First-principles data

| Crystal | Symmetry | Case | Method | Remark | Result |
|---|---|---|---|---|---|
| wurtzite GaN co-doped with Ca (16.7% of cation sites) and Zr (16.7% of cation sites) | - | stress-free, one quasi-random Ga32Ca8Zr8N48 cell | r2SCAN+rVV10 | not checked against measurements | longitudinal sound speed along c at open circuit 6.63 km/s |
| reaction Ir(EtCp)(CO)2* → Ir(CO)2* + (EtCp)* on Ir(111) | - | - | RPBE//rev-vdW-DF2 | - | activation barrier from the adsorbed reactant 0.29 eV; energy of the transition state relative to the gas-phase reactant -0.79 eV |
| SiH3Cl adsorbed on amorphous HfO2 with 6.7 OH per nm² | - | coverage 0.84 per nm², intact | HSE06-D3//r2SCAN+rVV10 | not checked against measurements; one small patch, and a learned potential made the glass; at best metastable, as a reacted form is lower in r2SCAN+rVV10 | adsorption energy (negative if bound) -0.83 eV |
| wurtzite ZnO | No. 186 | Nb on the Zn site, charge +3, atom: Zn with 3 O at 1.90 Å, 5.4 Å from the defect | r²SCAN | - | Bader charge of Zn (ground state) 1.23 e; change in the Bader charge of Zn (from the perfect crystal) -0.04 e |
| exchange equilibrium [Hf(OH)6]^2- + C2H5NO2 <=> [Hf(C2H4NO2)(OH)5]^2- + H2O in aqueous medium | - | ligand, in any protonation state: glycinate | DLPNO-CCSD(T)/CBS//B3LYP-D4 plus ωB97M-V/SMD solvation with no outer waters | not checked against measurements, and ωB97M-V/SMD's mean absolute error on binding constants is 8.1 log units | log10 of the equilibrium constant at 25 °C 4.3 |
| reaction intermediate of MoO2Br2 + AlI3 → MoO2BrI + AlBrI2 (ligand exchange, gas phase) | - | singlet, with both the old and the new bonds | ωB97M-V//ωB97X-D3(BJ) | not checked against measurements | enthalpy at 298 K relative to the separated reactants -42.7 kJ/mol |
| beta-Ga2O3 | C2/m | interstitial Cr | r2SCAN with HSE06 band edges | a lower state may be missing; a further charge may be stable | highest stable charge 4 e; lowest stable charge 0.00 e |
| amorphous oxide of In and Ga in the atomic ratio 1:2 | - | Ga atom (bonded to 6 O; 3.54 Å from the defect) at interstitial H (charge +1; as a hydroxyl; nearest metals Ga at 2.5 Å, Ga at 2.5 Å, Ga at 2.7 Å, Ga at 3.3 Å and Ga at 3.5 Å) | r²SCAN | such values missed their lab check; a learned potential made the glass | quadrupole coupling C_Q of ⁷¹Ga -17.2 MHz; field-gradient asymmetry η 0.48 |
| PtPb4 | P4/nbm | r2SCAN structure | PBEsol + Boltzmann transport with a constant mean free path | the same calculation in r2SCAN missed its lab check; the mean Hall coefficient's sign depends on the scattering that is assumed | ordinary weak-field Hall coefficient at 295 K (negative if electron-like) (field along a) -2.36 ×10⁻¹⁰ m³/C; ordinary weak-field Hall coefficient at 295 K (negative if electron-like) (field along c) -5.15 ×10⁻¹⁰ m³/C; ordinary weak-field Hall coefficient at 295 K (negative if electron-like) (averaged over directions) -3.29 ×10⁻¹⁰ m³/C |
| 4H-SiC | - | Ir on the Si site, on the hexagonal site of Si, net spin 0 μB at charge +1 and 1 μB at charge 0 | r²SCAN | such barriers missed their lab check, and real ones can be far lower | Marcus capture barrier (electron capture at charge +1) 0.70 eV; classical capture barrier from the configuration-coordinate curves (hole capture at charge 0) 1.44 eV; Marcus capture barrier (hole capture at charge 0) 1.24 eV |
| B2 YCu | - | r2SCAN structure | r2SCAN+SOC + Boltzmann transport with a constant relaxation time | the same calculation in r2SCAN missed its lab check on Hall coefficients for a constant mean free path | ordinary weak-field Hall coefficient at 295 K (negative if electron-like) 0.947 ×10⁻¹⁰ m³/C |
| clean Cu(111) surface | - | tricarbonyl(2,3-dimethylbutadiene)ruthenium adsorbed on a full inhibitor layer of ethanol (bound by EtOH → C2H5O* + ½ H2; 4.7 per nm²), less one molecule per cell,, 1.48 nm² cell, gas at 10 Pa | transition-state theory on optB88-vdW//r2SCAN+rVV10 | not checked against measurements; with estimated vibrations | log10 of the equilibrium fractional coverage by the intact molecule, ignoring reactions (250 °C) -7.4 |
| C | No. 227 | Cr diffusing interstitially, path: the lowest for long-range travel, charge 0 | r²SCAN | a rival form or path lies close; this method missed its lab check | migration barrier at a hydrostatic volume change of -1.5% 3.243 eV; migration barrier at a hydrostatic volume change of +1.5% 3.172 eV; migration barrier at -2% biaxial strain in the (001) plane in the most favourable orientation 3.105 eV; migration barrier at +2% biaxial strain in the (001) plane in the most favourable orientation 2.989 eV; migration barrier at -1% strain under uniaxial stress along [110] in the most favourable orientation 3.331 eV |
| the gas-phase ion-pair formation e⁻ + Co(CO)2(NO)(NCMe) → Co(CO)2(NO)⁻ + MeCN⁺ + e⁻ | - | NCMe: acetonitrile | B2GP-PLYP-D3(BJ)//ωB97X-D3(BJ) | not checked against measurements | thermochemical threshold energy at 0 K 11.48 eV |
| Si(001)-(2×1):H with non-rebonded SB steps | - | reaction SiHCl3(g) + H* → SiHCl2* + HCl(g) (exchange with a surface group; the two bonds swap partners) at a surface Si atom at a step's edge, 4.73 nm² cell | transition-state theory on HSE06-D3(BJ)//r2SCAN+rVV10 | not checked against measurements | log10 of the rate constant of crossing the barrier in s⁻¹ (from the adsorbed state, 800 °C) 2.0; log10 of the rate constant of crossing the barrier in s⁻¹ (from the adsorbed state, 1000 °C) 3.6 |
| wurtzite-type GaN with gadolinium substituted on 16.7% of the cation sites | - | (0001) film at 0% biaxial strain, one quasi-random Ga40Gd8N48 cell | HSE06 on r2SCAN+rVV10 geometries | this method missed its lab check; 4f levels left out | computed band gap (counting any defect levels) 3.09 eV |
| clean CoSi2(111) with the surface stacking sequence Si/Co/Si | - | Cl atom (bonded to Al) of intact adsorbed AlCl3, coverage 0.91 per nm² | PBEsol ΔSCF on r2SCAN+rVV10 geometries | its lab check passed, but had no case like this | core-level Cl 2p3/2 binding energy (from the Fermi level, calibrated to one measured line) 198.61 eV |
| orthorhombic antipolar Hf0.5Zr0.5O2 (space group No. 61, Pbca) containing indium on 3.12% and tantalum on 3.12% of its cation sites | - | stress-free, one quasi-random Hf15Zr15InTaO64 cell | r²SCAN | not checked against measurements | energy relative to the polar Pca21 phase -13.0 meV per formula unit |
| SiI4 adsorbate on non-crystalline SiO2 with an areal density of 4.1 OH groups per nm² | - | coverage 0.69 per nm², intact | r2SCAN+rVV10 | one small patch, and a learned potential made the glass; the surface is metastable, as it has a lower form | deformation energy of the surface 0.03 eV; deformation energy of the adsorbate 0.01 eV; interaction energy of the deformed adsorbate and surface -0.83 eV; nonlocal dispersion term of the adsorption energy -0.57 eV; zero-point energy change on adsorption 0.01 eV; highest harmonic wavenumber of the adsorbate 416 cm-1 |
| δ-HfN | - | - | RPBE + Boltzmann transport with electron-phonon scattering | the same calculation in r2SCAN missed its lab check; the phonons aren't converged | phonon-limited resistivity at 295 K 14.0 μΩ cm; electron mean free path at 295 K, as ρλ over the phonon-limited resistivity 4.81 nm |
| CH2C(CH)CH on CsCl-structured RuSi(110), mixed Ru/Si termination | - | - | r2SCAN+rVV10//rev-vdW-DF2 | the same calculation in rev-vdW-DF2 missed its lab check | formation energy (against CH4(g) and H2(g)) 5.45 eV |
| O vacancy in low-density a-InGaZnO4 (density 4.75 g/cm³) | - | mean over O sites bonded to 2 Ga + 1 Zn | r²SCAN | a learned potential made the glass; not checked against measurements | energy relative to the average O site (charge +2) 0.19 eV |
| reaction SnH(NH2)3(g) + e⁻ → Sn(NH2)3(g) + H⁻(g) | - | - | ωB97M-V//ωB97X-D3(BJ) | not checked against measurements | thermochemical threshold energy at 0 K 2.22 eV |
| bare Si0.5Ge0.5(100), with buckled dimers (p(2×2)) | - | surface Si atom (bonded to 2 Si and Ge, and to O of the adsorbate; 0.7 Å below the adsorbate-free surface's top heavy atom) beside intact adsorbed acetic acid, coverage 0.82 per nm² | PBEsol ΔSCF on r2SCAN+rVV10 geometries | one random arrangement of the alloy | core-level Si 2p3/2 binding energy (from the vacuum level of the adsorbate-free surface, calibrated to one measured line) 105.08 eV; core-level Si 2p3/2 binding-energy shift (relative to the substrate's own line) 0.79 eV |